According to DFT-HSE06, a neutral F-site vacancy (site 2 of 3) in ZnVF5 [C2/c, monoclinic] (28 atoms/cell) (remark: doubtful) has a theoretical widest gap in the density of states around EF of 2.127 eV.

According to GW (G0W0@r2SCAN), a neutral Pt-site vacancy in LiHfPtAl [F-43m, cubic] (32 atoms/cell) has a theoretical widest gap in the density of states around EF of 0.980 eV and a theoretical energy gap between occupied and unoccupied states of 0.980 eV.

According to DFT-HSE06, ordered AlP0.25As0.75 [Pmn2_1, orthorhombic] has a theoretical widest gap in the density of states around EF of 1.997 eV and a theoretical energy gap between occupied and unoccupied states of 1.997 eV.

According to DFT-HSE06, a neutral P-site vacancy (site 3 of 8) in ordered Ga0.625Al0.375P [Pm, monoclinic] (32 atoms/cell) has a theoretical widest gap in the density of states around EF of 0.550 eV.